DFT results

RPBE on r2SCAN geometries gives dissolved Bi in tetragonal NbAl3 (I4/mmm, no. 139) (chemical potentials bounded by the elemental phases or spontaneous vacancy formation, competing compounds not considered) (remark: the same calculation in r2SCAN missed its lab check) an equilibrium activation energy for diffusion by the Al vacancy mechanism, relative to its most stable site (Nb-rich limit) of 1.74 eV and an activation energy for Al-vacancy-mediated diffusion at equilibrium under Al-rich conditions, referenced to the most stable site of 2.29 eV.